Calculated properties

ZnSnO₂ (Pm) was studied in PBE+D3(BJ), where its minimum first-shell distance around Zn equals 2.006 Å and its maximum distance from Zn to its first-shell neighbors equals 2.129 Å. Ca2ZnGe3H2 (Pm) was studied in GGA-PBE, where its minimum first-shell distance around Zn equals 1.748 Å and its maximum distance from Zn to its first-shell neighbors equals 1.748 Å. VZnBaO₄ (I4mm) was studied in DFT-LDA (remark: doubtful), where its minimum first-shell distance around Zn equals 2.206 Å and its maximum distance from Zn to its first-shell neighbors equals 2.206 Å. ZnMg₅O₆ (C2/m) was studied in GGA-PBEsol, where its minimum first-shell distance around Zn equals 2.132 Å and its maximum distance from Zn to its first-shell neighbors equals 2.134 Å. Within rev-vdW-DF2, ZnGeO₂ (C2/m) is found to have a minimum first-shell distance around Zn of 2.108 Å and a maximum distance from Zn to its first-shell neighbors of 2.243 Å. Within r2SCAN meta-GGA, ZnMg₇O₈ (P2/m) is found to have a minimum first-shell distance around Zn of 2.128 Å and a maximum distance from Zn to its first-shell neighbors of 2.132 Å. Within GGA-PBEsol, MgCdZn2O4 (Cm) is found to have a minimum first-shell distance around Zn of 1.952 Å and a maximum distance from Zn to its first-shell neighbors of 2.023 Å.